Computed values

hexagonal Cd3AlB8 (P6/mmm, #191) was studied in DFT-r2SCAN, where its density of states N(E) averaged over approximately EF ± 0.4 eV equals 0.209 states/eV per atom.
Within DFT-r2SCAN, BeHg4SSe4 (R3m) is found to have a mass per unit volume of 7.333 g/cm^3, a mean nearest-neighbour distance of 2.491 Å, an a of 4.172 Å, a unit-cell edge length c of 52.26 Å and a mean bond length between the Hg site and its 4 nearest neighbours of 2.625 Å.
Within r2SCAN+D3(BJ), orthorhombic TaWV2S8 (Pmm2, #25) (under biaxial strain of +2.4% in the (010) plane, other dimensions fixed) (remark: without LO-TO splitting) is found to have a highest-frequency Γ mode without LO–TO splitting of 406 cm-1.
Within mBEEF, gamma-CuTi-type AgTi (remark: doubtful) is found to have a mean magnitude of the group velocity on the Fermi surface of 2.692 10⁵ m/s.
hexagonal Li2Be2PAs (P-6m2, #187) was studied in DFT-PBEsol, where its harmonic average of the effective mass of holes over crystal directions equals 0.377 m_0, its shear modulus (VRH average) equals 41.98 GPa, its Young's modulus (Voigt–Reuss–Hill average) equals 100.3 GPa, its C11 equals 204.3 GPa and its C12 equals 53.22 GPa.
tetragonal Zr4NiSi (I422, #97) was studied in DFT-PBEsol, where its density of states N(E) averaged over approximately EF ± 0.2 eV equals 1.115 states/eV per atom, its shear modulus (VRH average) equals 24.70 GPa, its Young's modulus (Voigt–Reuss–Hill average) equals 69.44 GPa, its C11 equals 184.9 GPa, its C12 equals 92.66 GPa and its C13 equals 121.7 GPa.
Rb5TlC2O6F2 (Pm) was studied in DFT-HSE06, where its mean Tl–neighbor distance (8 nearest neighbors) equals 2.965 Å and its mean Rb–neighbor distance (8 nearest neighbors) equals 3.033 Å.
Within DFT-HSE06, BaCuAgVS4 (C2) is found to have a magnetic moment of 0.12 μB/atom.
Ta8Ga (I4/mmm) was studied in PET-OMat-S (machine-learned potential), where its lowest zone-center optical phonon frequency (negative if imaginary) equals 59.86 cm-1.
monoclinic Rb4AuHCl2 (P2/m, #10) was studied in MACE-MPA-0 (machine-learned potential), where its bulk modulus B0 equals 16 GPa.
Sc3InO4Cl2Br2 (Fmm2) was studied in rVV10, where its cell volume per atom equals 19.9 Å³ per atom.
Within DFT (LDA), Na3LiH4 (Pm-3m) is found to have an aggregate shear-wave velocity VS of 4.295 km/s and a Debye characteristic temperature from elastic data of 618.4 K.
Within optB88-vdW, Ca2NiAuIn4 (Amm2) is found to have a density of states N(E) averaged over approximately EF ± 0.4 eV of 0.422 states/eV per atom.
Within DFT-r2SCAN, monoclinic In4SnO8 (C2/m, #12) (remark: doubtful: two programs disagree under PBEsol) is found to have an a of 13.21 Å.
Within DFT-HSE06, tetragonal SrMgAg (P4/nmm, #129) is found to have a lowest zone-center optical phonon frequency (negative if imaginary) of 67.10 cm-1.
Within PET-MAD-S 1.6+D3(BJ) (machine-learned potential), rhombohedral Sb2S2Se (R-3m, #166) is found to have a shear modulus (VRH average) of 20.35 GPa, a Young's modulus (Voigt–Reuss–Hill average) of 51.45 GPa, a C11 of 75.55 GPa, a C12 of 23.99 GPa, a C13 of 23.19 GPa and a C33 of 45.24 GPa.